{"formula": "anatase (TiO₂)", "case": "Cr_Ti center, charge +1, spin 1/2, about Cs symmetry, nucleus: Cr with 6 O at 1.63 to 2.07 Å, part of the defect and with the most spin", "xc": "r2SCAN on HSE06 geometries", "remark": "not checked against measurements", "⁵³Cr quadrupolar coupling constant CQ [MHz]": -10.2}